Simulation summary

acetylacetone (enol) adsorbed on bare Ge(111), with adatoms and rest atoms (2×2), non-dissociative adsorption, θ = 0.60 nm⁻²
functional: r2SCAN+rVV10
shortest bond from adsorbate C to surface Ge: 2.12 Å
shortest bond from adsorbate O to surface Ge: 1.92 Å
largest change in C-O bond length on adsorption: 0.107 Å
largest change in C-C bond length on adsorption: 0.104 Å
largest change in O-H bond length on adsorption: -0.060 Å